Computed values

| compound | symmetry | case | functional | remark | result |
|---|---|---|---|---|---|
| InAlSb2 | P3m1 | -0.75% biaxial strain in the (0001) plane | hybrid DFT (HSE06) | - | computed minimum direct band gap 1.085 eV |
| Mg3CdO4 | Imm2 | on the lattice of Mg3ZnO4 | RS-DDH | - | computed bandgap 4.67 eV |
| AgGaSnSe4 | I-4 | - | DFT (PBEsol) | - | E_form -0.37 eV per atom |
| WMo2 | Fmmm | on the lattice of NbMo2 | DFT (r2SCAN) | - | electronic density of states near the Fermi level (within about 0.2 eV) 0.534 states/eV per atom; mean Fermi speed 7.206 10⁵ m/s |
| Bi4SeTe5 | R-3m | - | hybrid DFT (HSE06) | - | computed bandgap 0.71 eV |
| CsK3H4 | I4/mmm | - | DFT (r2SCAN) | - | directionally averaged hole effective mass (harmonic mean) 0.951 m₀ |
| RbKAgAs | P21/m | - | MACE-MPA-0 (machine-learned potential) | - | average volume per atom 32.0 Å3/atom |
| diplatinum silicide | Fm-3m | - | DFT-LDA | - | softest optical mode frequency at q = 0 (negative if unstable) 166.2 cm⁻¹ |
| ScNbMoGa | P4mm | - | DFT-LDA | - | E_form -0.30 eV per atom |
| In2PAs | R3m | +3% biaxial strain in the (0001) plane | hybrid DFT (HSE06) | - | computed minimum direct band gap 0.447 eV |
| TiRh7 | Fm-3m | +2% biaxial strain in the (001) plane | PET-MAD-S 1.6 (machine-learned potential) | - | softest optical mode frequency at q = 0 (negative if unstable) 89.56 cm⁻¹ |
| pyrochlore lutetium titanate | Fd-3m | - | DD-RSH-CAM+SOC | - | computed bandgap 5.47 eV |
| LiRhTe2 | P-3m1 | - | optB86b-vdW | - | electronic density of states near the Fermi level (within about 0.2 eV) 0.317 states/eV per atom; mean Fermi speed 3.813 10⁵ m/s |
| Nb2O2IBr3 | P1 | - | HSE06+D3(BJ) | - | computed bandgap 1.75 eV |
| InGa3BNP4 | Cm | - | hybrid DFT (HSE06) | - | mixing energy relative to Ga4BNP4 and In4BNP4 in the Cm structure 16.24 meV atom⁻¹ |
| Ge3Bi2SeTe5 | R3m | - | r²SCAN+rVV10 | - | softest optical mode frequency at q = 0 (negative if unstable) 25.40 cm⁻¹ |
| Ga2NAs | P-4m2 | - | TASK | - | computed minimum direct band gap 0.582 eV |
| VRuNi2 | P4/mmm | - | DFT (PBEsol) | - | bulk modulus 264 GPa |
| LaPdMgGa2 | F222 | - | DFT (PBEsol) | doubtful: it relaxed to a cell whose proportions differ from the given one's by over 8%; without LO-TO splitting | highest phonon wavenumber at q = 0 (without LO–TO splitting) 271 cm⁻¹ |
| ScCdNi4 | F-43m | -1% uniaxial strain along [001] | DFT (PBEsol) | - | softest optical mode frequency at q = 0 (negative if unstable) 130.3 cm⁻¹ |
| Cr2AlB | P63/mmc | -0.8% uniaxial strain along [11-20] | SevenNet-0 (machine-learned potential) | - | softest optical mode frequency at q = 0 (negative if unstable) 73.22 cm⁻¹ |
| ScNbAl4 | F-43m | - | DFT (r2SCAN) | - | mass density 4.071 g/cm^3; mean NN distance 2.753 angstrom; unit-cell edge length a 7.374 angstrom; average distance from the Nb site to its 16 nearest neighbors 3.091 angstrom |
| CuAgAl2C2O2Cl8 | P1 | +1.5% uniaxial strain along [010], other dimensions held | rev-vdW-DF2 | - | computed bandgap 3.59 eV |
| Ca2ThS4 | Cmmm | - | HSE06+BSE | - | n(589 nm) with excitonic effects 2.439 |
| MgSiPAs | Cc | - | rMS-RPBEl | - | E_form -0.40 eV per atom |
| Sc2O2Se | P-3m1 | - | GAM | - | directionally averaged hole effective mass (harmonic mean) 0.510 m₀; G_VRH 59.87 GPa; modulus of elasticity (Hill average) 153.1 GPa; elastic modulus C11 189.3 GPa; elastic modulus C12 73.93 GPa |
| CaInAlCl6 | P312 | - | optPBE-vdW | - | average volume per atom 29.4 Å3/atom |
| MgCdHg2Se4 | I-42m | - | DFT (PBEsol) | without LO-TO splitting | highest phonon wavenumber at q = 0 (without LO–TO splitting) 270 cm⁻¹ |
| LiMgPdSn-type CrFeCoGa | - | - | PET-OMat-S (machine-learned potential) | - | G_VRH 69.03 GPa; modulus of elasticity (Hill average) 183.1 GPa; elastic modulus C11 219.5 GPa; elastic modulus C12 153.6 GPa; elastic modulus C44 112.7 GPa; isotropic Poisson ratio (VRH) 0.326 |
| elpasolite Cs2AgScBr6 | - | - | DFT (r2SCAN) | - | computed minimum direct band gap 3.265 eV |
| Mg5CdZn4Sn2 | I4/mmm | +1.6% biaxial strain in the (001) plane | DFT-LDA | - | electronic density of states near the Fermi level (within about 0.4 eV) 0.347 states/eV per atom |
| Rb2MgI4 | I4/mmm | - | TASK | - | conduction-band effective mass 0.68 m₀ |